Task: estimate the RPBE result for a single Pt adatom at a densely packed step edge of Mo(110) (remark: the same calculation in r2SCAN+rVV10 missed its lab check on metal adatoms).
Answer: ΔE_ads at the bottom of the step, from the free atom (negative for exothermic adsorption) -5.929 eV

Q: What does PBEsol give for a single Rh adatom at a B-type step on Rh(111) with Co in every other edge site (remark: the same calculation in r2SCAN+rVV10 missed its lab check on metal adatoms; the added element's arrangement is assumed)?
A: The ΔE_ads at the bottom of the step, from the free atom (negative for exothermic adsorption) is -5.971 eV.

Task: estimate the RPBE result for a single Ir adatom at an A step (with a square microfacet) of Co(0001) (remark: the same calculation in r2SCAN+rVV10 missed its lab check on metal adatoms).
Answer: ΔE_ads at the bottom of the step, from the free atom (negative for exothermic adsorption) -6.011 eV

Q: What does PBEsol give for a single Ru adatom at a close-packed step of Cu(100) (remark: the same calculation in r2SCAN+rVV10 missed its lab check on metal adatoms; the adatom is metastable, as it's lower once it enters or rearranges the surface)?
A: The ΔE_ads at the bottom of the step, from the free atom (negative for exothermic adsorption) is -5.169 eV.